hybrid DFT (HSE06) predicts that Pt_Zr in zirconium oxide (ZrO2) (Pca21) (remark: spin-orbit coupling matters here, and is left out; less sure for a partly filled d or f shell; the host's gap may be too narrow) has a donor level (0/+1) above Ev of 1.11 eV, a donor level (0/+1) below Ec of 4.41 eV, a transition level (−2/0) above Ev of 2.91 eV, a transition level (−2/0) below Ec of 2.61 eV, a transition level (−4/−2) above Ev of 4.03 eV and a transition level (−4/−2) below Ec of 1.50 eV.

scalar-relativistic ωB97M-V predicts that a single gas-phase pair of neutral P and Sb atoms (pair energy minus the sum of the isolated-atom energies, lowest state found) (remark: not checked against measurements; the basis may hold a barely bound electron too tightly) has a potential energy of interaction with the atoms 0.4 Å apart of 2634.9 eV.

r2SCAN+rVV10//rev-vdW-DF2 gives the reaction Pt(CH3)2(CO)2* → Pt(CH3)2(CO)* + CO* on Si-terminated PtSi(011) (axes b < a < c) (remark: the same calculation in rev-vdW-DF2 missed its lab check; it probably has a faster way to split) an energy barrier for the surface reaction from the adsorbed initial state of 0.40 eV and an apparent activation barrier, referenced to the gas-phase reactant of -1.23 eV.

r2SCAN on r2SCAN+rVV10 geometries predicts that one Kr atom in organosilicate glass (SiCOH) with CH2 as a quarter of its bridges (modelled as Si32C16O48H32) (remark: not checked against measurements; the glass is a bond-switching model) has a binding energy at the deepest site in the host (free gas as zero, negative if bound, median across 5 cells) of -0.07 eV.

rev-vdW-DF2 predicts that Ti(N(CH3)2)2(NH2)Cp adsorbed on N/Ti-terminated TiN(100) (remark: some starts fell apart, so it may be short-lived) has a shortest adsorbate-to-substrate Ti–N bond distance of 1.97 Å, a nearest-neighbor distance from adsorbate Ti to surface Ti of 2.92 Å, a shortest adsorbate-to-substrate N–Ti bond distance of 2.19 Å, a longest titanium-nitrogen bond length in the adsorbate of 2.28 Å, a d(C–N) in the adsorbate of 1.47 Å and a longest titanium-carbon bond length in the adsorbate of 2.57 Å.

r2SCAN ΔSCF on r2SCAN+rVV10 geometries predicts that a surface Ga atom (bonded to 3 O, and to N of the adsorbate; 1.9 Å below the adsorbate-free surface's top heavy atom) beside reacted Ti(NMe2)4 (split into C6H18N3Ti (on O and Zn) and C2H6N (on Ga)) on bare amorphous InGaZnO4 (coverage 0.86 per nm²) (remark: its lab check passed, but had no case like this; one small patch, and a learned potential made the glass; its calibration, in a metal, may not carry over; other products may be lower) has a Ga 2p3/2 core-electron binding energy (CEBE) from the adsorbate-free substrate's vacuum level on a scale anchored to one measured line of 1122.76 eV.

ωB97M-V//r2SCAN+rVV10 gives the reaction F* + BuSH → SBu* + HF (BuSH = butanethiol) on amorphous HfO2 with a surface F density of 6.7 nm⁻² (in-plane cell area 1.19 nm²) (remark: not checked against measurements; one patch of a glass that a learned potential made; other bonds change too; the slab has a lower form) an energy of the adsorbed products relative to the separated reactants of -0.66 eV, a ΔE_rxn (separated reactants → separated products) of 0.43 eV and a product desorption energy of 1.09 eV.

PBEsol on HSE06 geometries predicts that Cl_C in diamond (carbon) (charge +1, spin 1, about C2v symmetry, nucleus: C with 4 C at 1.53 to 1.56 Å, 2.55 Å from the atom with the most spin, mean of 2 alike) has a carbon-13 contact hyperfine coupling of 6.72 MHz, a dipolar ¹³C hyperfine coupling constant T (A∥ = a_iso + 2T) of -0.42 MHz and a N↑ − N↓ in the atom's Voronoi cell of 0.015 electrons.

CCSD(T)//ωB97X-D3(BJ) predicts that CHBr2⁻ formation by electron attachment to gas-phase CHFBr2 with loss of a neutral fluorine atom (remark: not checked against measurements) has an Eth (thermochemical, 0 K) of 2.83 eV.

r2SCAN on r2SCAN+rVV10 geometries predicts that a surface Mo atom (bonded to O and 10 Mo, and to C of the adsorbate; 1.1 Å below the adsorbate-free surface's top heavy atom; one of 2 alike) beside reacted AlMe2(OiPr) (split into C4H10AlO (on Mo and O) and CH3 (on Mo)) on Mo(110) surface with a 1/2 ML (2×1) oxygen overlayer in threefold sites (adsorption density 0.89 nm⁻²) (remark: other products may be lower) has a Q_Bader of Mo (ground state) of 0.39 e and a net Bader charge of the core-ionized molybdenum atom, core-hole charge included of -0.04 e.

HSE06 on r2SCAN geometries predicts that zinc-blende SiC (3C, F-43m) with 3.12% Al substitution on the C sublattice (1.5×10²¹ dopants/cm³) (without spin-orbit coupling, periodic arrangement of neutral dopant atoms, undoped bulk r2SCAN cell dimensions) (remark: not checked against measurements; one dopant per cell can't show mixed charge states) has a number of free carriers each dopant contributes to the host bands of 0.00.

PBEsol + non-self-consistent spin-orbit coupling on rescaled r2SCAN geometries gives a free-standing 0.48 nm thick (111) film of Nb (Im-3m) (5 atomic layers, 300 K, current along [1-21]) (remark: not checked against measurements) a ballistic conductance per unit width of 4.05 G₀/nm, a ballistic conductance per unit cross-sectional area of 0.662 ×10¹⁵ S/m², a bulk-normalized ballistic conductance per area of 0.344 and a σ/σ_bulk in the constant relaxation time approximation with τ = τ_bulk of 0.196.